Calculated properties

Sc2Cu3Al (P63/mmc) was studied in DFT-r2SCAN, where its Im ε_inter at ħω = 3 eV equals 7.2 and its Im ε_inter at ħω = 5 eV equals 7.4.